First-principles data

With PBEsol, we obtain for LiPdH3 (Pm-3m) a magnetic moment of 0.00 μB/atom.
With r2SCAN+rVV10, we obtain for monoclinic KLiNiC2 (Cm, No. 8) a magnetic moment of 0.00 μB/atom.
Calculations on orthorhombic Zr3Pb (Cmcm, No. 63) with r²SCAN yield a magnetic moment of 0.00 μB/atom.
With r2SCAN+rVV10, we obtain for rhombohedral AuCrSe2 (R-3m, No. 166) a magnetic moment of 0.00 μB/atom.
With r2SCAN+D3, we obtain for rhombohedral Nb2CS2 (R-3m, No. 166) a magnetic moment of 0.00 μB/atom.
With r²SCAN, we obtain for tetragonal TiMoH3 (P4/nmm, No. 129) a magnetic moment of 0.00 μB/atom.
With rev-vdW-DF2, we obtain for GeCl2 (P4122) a magnetic moment of 0.00 μB/atom.
Calculations on Sr2NbO4 (Cmce) with r2SCAN+rVV10 yield a magnetic moment of 0.00 μB/atom.
Calculations on hexagonal ZrTa3P4 (P-6m2, No. 187) with r²SCAN yield a magnetic moment of 0.00 μB/atom.
Calculations on Cs2Au2Cd (Immm) with r²SCAN yield a magnetic moment of 0.00 μB/atom.
With r2SCAN+rVV10, we obtain for CsAg3S2 (C2/m) a magnetic moment of 0.00 μB/atom.
Calculations on orthorhombic ThRuP (Pnma, No. 62) with r²SCAN yield a magnetic moment of 0.00 μB/atom.
Calculations on tetragonal Lu5PtTe4 (I4/m, No. 87) with r2SCAN+rVV10 yield a magnetic moment of 0.00 μB/atom.
With rev-vdW-DF2, we obtain for AgInP2Se6 (R3) a magnetic moment of 0.00 μB/atom.
Calculations on hexagonal SrAuSb (P-6m2, No. 187) with PBEsol yield a magnetic moment of 0.00 μB/atom.
With r²SCAN, we obtain for monoclinic BaAlH5 (P2_1, No. 4) a magnetic moment of 0.00 μB/atom.